Simulation summary

D019 TiCo₃ (No. 194) was studied in r2SCAN + SOC, where its magnetic anisotropy constant equals -5.12 MJ/m³ and its magnetic anisotropy energy equals -0.50 meV per magnetic atom.
Within r2SCAN+rVV10, Rb₂PbPaSe₄ (No. 10) is found to have a sizes of spin moments (with spin-orbit coupling, Pa) of 0.90 μB.
BaCo(SO₄)₂ (No. 2) (temp. 300 K) was studied in r2SCAN+U, where its four phonon percent of heat carrying phonons scattering equals 9 and its tunnelling percent of conductivity equals 20.
Within r2SCAN, the 197Au Mössbauer spectrum of Ni6AuZn2 (C2/m) is found to have a quadrupole splitting (Au) of -0.89 mm/s, a field gradient Vzz (Au) of -8.09 ×10²¹ V/m² and a field gradient's asymmetry (Au) of 0.49.
Within HSE06, the Ga–Se complex (Ga_As–Se_As) in ZB GaAs (remark: at or just beyond a band edge in HSE06) is found to have a transition level above valence band (+2/+1) of -0.09 eV and a transition level below conduction band (+2/+1) of 1.44 eV.
Sc₃OsAl₃Si₂ (No. 189) was studied in r2SCAN, where its field gradient Vzz (Os) equals -1.07 ×10²¹ V/m² and its field gradient's asymmetry (Os) equals 0.00.
The 193Ir Mössbauer spectrum of Mg6IrCu5 (Cmmm) was studied in r2SCAN, where its quadrupole splitting (Ir) equals 0.59 mm/s, its field gradient Vzz (Ir) equals 3.83 ×10²¹ V/m² and its field gradient's asymmetry (Ir) equals 0.01.
The 197Au Mössbauer spectrum of Ti4AuSiC2 (P-6m2) was studied in r2SCAN, where its quadrupole splitting (Au) equals -3.68 mm/s, its field gradient Vzz (Au) equals -34.7 ×10²¹ V/m² and its field gradient's asymmetry (Au) equals 0.00.
The 189Os Mössbauer spectrum of Pr3Os4Ge13 (Pm-3n) was studied in r2SCAN, where its quadrupole coupling (Os) equals 4.29 mm/s, its field gradient Vzz (Os) equals 6.02 ×10²¹ V/m² and its field gradient's asymmetry (Os) equals 0.00.
MnFe (No. 59) was studied in r2SCAN + SOC, where its magnetic anisotropy constant equals 0.054 MJ/m³ and its magnetic anisotropy energy equals 0.0042 meV per magnetic atom.
Cu2SiSe3 (Cc) was studied in r2SCAN, where its hole polaron mass equals 0.53 m_e.
O vacancy in Li2HfO3 (C2/c) (site 8f at 0.23 0.42 0.51) was studied in r2SCAN with HSE06 band edges, where its transition level below conduction band (-1/-2) equals 0.21 eV.
Within r2SCAN, SbOF3 (P212121) is found to have a rms displacement at 298 K (Sb, a) of 0.077 Å, a rms displacement at 298 K (Sb, b) of 0.082 Å, a rms displacement at 298 K (Sb, c) of 0.076 Å, a rms displacement at 298 K (O, a) of 0.091 Å, a rms displacement at 298 K (O, b) of 0.113 Å and a rms displacement at 298 K (O, c) of 0.108 Å.
Within r2SCAN, Ni2Pt (Cmcm) is found to have a field gradient Vzz (Pt) of 4.26 ×10²¹ V/m² and a field gradient's asymmetry (Pt) of 0.12.
Within r2SCAN + SOC, Na2TlGdO4 (Fmmm) is found to have an orbital moments (spins along b, Gd) of 0.018 μB and an orbital moments (spins along a, Gd) of 0.017 μB.
Tb5Ir4Ge10 (P4/mbm) was studied in r2SCAN, where its field gradient Vzz (Ir) equals -8.84 ×10²¹ V/m², its field gradient's asymmetry (Ir) equals 0.92, its quadrupole coupling size (Ir) equals 174 MHz and its highest NQR line (Ir) equals 98.8 MHz.
Within r2SCAN, the 193Ir Mössbauer spectrum of BaIr4Ge6 (I-42m) is found to have a quadrupole splitting (Ir) of 2.02 mm/s, a field gradient Vzz (Ir) of 12.9 ×10²¹ V/m² and a field gradient's asymmetry (Ir) of 0.29.
Within HSE06 + SOC, n-type carriers in HgCdTeS (No. 160) is found to have a Seebeck coefficient at 300 K (doping 1e+18 per cm³) of -89 μV/K and a Seebeck coefficient at 300 K (doping 1e+19 per cm³) of -56 μV/K.
Within r2SCAN, LaY₃Mg₄ (No. 123) is found to have a field gradient Vzz (La) of -1.19 ×10²¹ V/m², a field gradient's asymmetry (La) of 0.00, a quadrupole coupling size (La) of 5.91 MHz and a highest NQR line (La) of 1.27 MHz.
Sn3W(PO4)6 (R3) (at 300 K) was studied in r2SCAN, where its lattice thermal conductivity (a) equals 1.4 W/(m K), its lattice thermal conductivity (b) equals 1.4 W/(m K) and its lattice thermal conductivity (c) equals 1.2 W/(m K).
IrMoSe₄ (No. 1) was studied in r2SCAN+rVV10, where its electron effective mass equals 2.60 m_e.
Within r2SCAN+rVV10 with HSE06 band edges, Si on V's site in α-V2O5 (Pmmn) (in the growth that favours it most) is found to have a formation energy with Fermi level at valence band top (charge +2) of 0.01 eV, a formation energy with Fermi level at valence band top (charge 0) of 2.85 eV and a formation energy with Fermi level at valence band top (charge -1) of 4.81 eV.
Within r2SCAN, YPt5Si (P4/mmm) is found to have a width of hyperbolic range of 0.00 eV.
Within r2SCAN + SOC, Mn(C₃H₆O)₂(SCN)₂ (No. 2) is found to have a magnetic anisotropy constant of 0.0043 MJ/m³ and a magnetic anisotropy energy of 0.0082 meV per magnetic atom.